At the HISS level, a pair made of Cu at an interstitial site and C incorporated on the O sublattice in alpha-quartz SiO2 (M_tot = 1 μ_B at q = 0, M_tot = 0 μ_B at q = -1, metastable state at q = -1) (remark: this method missed its lab check) shows a (−1/0) acceptor level above the valence band of 6.40 eV and a (−1/0) acceptor level below the conduction band of 2.57 eV. According to DFT-HSE06, a pair made of Al incorporated on the Ge sublattice and Al incorporated on the Ge sublattice in rutile GeO2 (#136) (charge -1, spin 1/2, about Cs symmetry, nucleus: O with 2 Ge at 1.86 to 1.87 Å and 1 Al at 1.87 Å, 2.65 Å from the atom with the most spin, mean of 2 alike) has a principal component of A(¹⁷O) with the smallest absolute value of 1.23 MHz, an intermediate-magnitude principal value of the ¹⁷O hyperfine tensor of 1.32 MHz, a principal component of A(¹⁷O) with the largest absolute value of -12.2 MHz and a core spin-polarisation contribution to A_iso(¹⁷O) of 3.49 MHz.